{"formula": "the aqueous cleavage of the Si-O bond of Si(OSiH3)2(OH)-OSiH3 (a cluster model of SiO2) by HO2⁻ (keeping its O-O bond)", "case": "3 further explicit waters, etchant at 1 mol/L, associative path", "xc": "ωB97M-V/SMD//B3LYP-D4", "remark": "this method missed its lab check", "Gibbs energy barrier at 25 °C (largest rise from the reactants or any minimum reached first) [kJ/mol]": 65.7, "log10 of the Eyring rate per bond in s⁻¹ (25 °C, 1 mol/L of etchant)": 1.3, "log10 of the second-order Eyring rate constant per bond in L mol⁻¹ s⁻¹ (25 °C, dilute limit)": 4.4}
{"formula": "fully strained Ge0.875Sn0.125(001)-(2×1) on the Ge lattice, H-covered, in-plane strain −1.9%", "case": "reaction H* + H* → H2(g) (recombinative desorption) at neighbouring atoms of two dimers in one row (Ge-H and Ge-H), 2.56 nm² cell", "xc": "RPBE//r2SCAN+rVV10", "remark": "not checked against measurements; one random arrangement of the alloy", "reaction energy (to the separated products) [eV]": 0.87, "reaction energy (to the adsorbed products, before desorption) [eV]": 0.91, "desorption energy of the gaseous product [eV]": -0.03}
{"formula": "the reaction Al(N(CH3)2)Cl* → Al(N(CH3)2)* + Cl* on Al-terminated θ-CuAl2(001)", "xc": "r2SCAN+rVV10//rev-vdW-DF2", "remark": "this method puts whole depositions too far uphill", "reaction energy (each species adsorbed separately) [eV]": 0.64}
{"formula": "unsupported 8-cation-layer (011) slab cleaved from ferroelectric o-HfO2 (Pca21)", "case": "polar axis c, with 2 × (OH⁻ added on the positive face and H⁺ added on the negative face) per 37 Å² cell", "xc": "r2SCAN on r2SCAN+rVV10 geometries", "remark": "not checked against measurements", "energy of the crystal that it was cut from relative to the bulk monoclinic (P21/c) phase [meV per cation]": 61.7}